Calculated properties

Formula; System; Method; Remark; Bader charge of the Y atom (in the top atomic layer (a covered site)) [e]; Bader charge of the Y atom (in the top atomic layer (a threefold site)) [e]; Bader charge of the Y atom in the third atomic layer [e]; Bader charge of Y in layer 5 [e]
H-covered GaN(0001); neutral Y atom on Ga's site, H on three top atoms in four, 1.05 nm² cell; r2SCAN+rVV10; includes a rearrangement of the surface; 2.05; 2.06; 2.01; 2.00